Computed values

a-InGaZnO (In:Ga:Zn = 1:3:2), Ga atom (neighbours O at 1.85, 1.87, 1.92, 2.01 and 2.07 Å; nearest metal Ga at 2.80 Å; 5.24 Å from the defect) at an O vacancy (charge +1; the missing O was bonded to 2 In, 1 Ga and 1 Zn; nearest metals In at 2.0 Å, In at 2.0 Å, Ga at 2.2 Å, Zn at 2.5 Å and Zn at 3.6 Å) by HSE06 on r2SCAN geometries (remark: not checked against measurements; a learned potential made the glass; this method's Ga and In couplings were 30 to 70% too small in two measured radicals; the isotropic part lacks core polarization; this form is never the stable one in HSE06) -> isotropic ⁶⁹Ga hyperfine coupling 45.1 MHz, principal ⁶⁹Ga hyperfine value (smallest in size) 43.4 MHz, principal ⁶⁹Ga hyperfine value (middle in size) 43.7 MHz, principal ⁶⁹Ga hyperfine value (largest in size) 48.3 MHz
[Cu(OH)(H2O)] in water, linear, S = 0 by ωB97M-V/SMD//B3LYP-D4 with no outer waters -> intrinsic atomic orbital charge on Cu 0.70 e, intrinsic atomic orbital charge on the water ligand 0.11 e, intrinsic atomic orbital charge on the hydroxide ligand -0.81 e, intrinsic atomic orbital charge on the most positive H 0.446 e
diamond (C), Mg_i, charge state q = 0 by r²SCAN -> distance from Mg to C (the 4th to 5th nearest C) 1.83 Å, stretching force constant between Mg and C (the 4th to 5th nearest C) 21.1 eV/Å², distance from Mg to C (the 6th to 7th nearest C) 1.92 Å, stretching force constant between Mg and C (the 6th to 7th nearest C) 14.4 eV/Å², distance from Mg to C (the 8th to 9th nearest C) 1.96 Å, stretching force constant between Mg and C (the 8th to 9th nearest C) 12.4 eV/Å²
α-cristobalite SiO2(101) with 4.9 Q³ silanols/nm², Cl atom (in AlCl3HHfO2; bonded to Hf; one of 2 alike) of the adsorbed product of the step Al-O-H* + HfCl4 → Al-O-HfCl3* + HCl (earlier: AlMe3 monomer binds at O-H and loses Me as CH4, then H2O replaces the grafted group's Me with OH, releasing CH4 (twice)), at a coverage of 0.61/nm² by r2SCAN on r2SCAN+rVV10 geometries (remark: the product may have lower forms) -> Bader charge of Cl (ground state) -0.63 e, Bader charge of Cl (with the core hole, counting its charge) 0.09 e, adsorbate's gain of Bader electrons with the core hole (which overstates the charge transfer) 0.08, range of the initial-state Cl 2p3/2 shifts over the like atoms (highest less lowest) 0.12 eV
a free-standing (011) film of 8 cation layers cut from polar orthorhombic (Pca21) HfO2, polar axis c, at -1.5% biaxial strain, with 1 × (OH⁻ added on the positive face and H⁺ added on the negative face) per 36 Å² cell by one-shot HSE06 on r2SCAN+rVV10 orbitals and geometries (remark: not checked against measurements; sensitive to the arrangement of H; the k-mesh can miss a band edge) -> electron affinity (from the bulk band edge, polarization's positive face) 1.81 eV, electron affinity (from the bulk band edge, polarization's negative face) 0.85 eV
a parallel bilayer of BN sliding from Ab Bc to Ab Ca stacking, under a vertical pressure of 4 GPa, sites lettered from the bottom, anions in capitals by r2SCAN+rVV10 (remark: not checked against measurements) -> energy of a shear domain wall (Frenkel-Kontorova model) 1.077 eV/nm, energy of a tensile domain wall (Frenkel-Kontorova model) 1.716 eV/nm, width of a tensile domain wall (Frenkel-Kontorova model) 7.59 nm
Pca2₁ ZrO2 with La on 6.25% and Nb on 6.25% of the cation sites, (001) layer biaxially strained by +2%, one Zr28La2Nb2O64 quasirandom cell, no configurational averaging by r2SCAN+rVV10 -> mean Born effective charge of La 4.33 e, mean Born effective charge of Zr 5.39 e, mean Born effective charge of Nb 6.22 e, mean Born effective charge of O -2.69 e
Pt_6/NH-TiN(111) (full NH layer on the next N sites), unreacted with the surface by r2SCAN+rVV10 (remark: this method missed its lab check; a lower flat form between the capping groups may have been missed; a larger cell may hold a lower, longer shape; an idealized termination) -> energy of the heaped or upright form less the flat-lying form -0.60 eV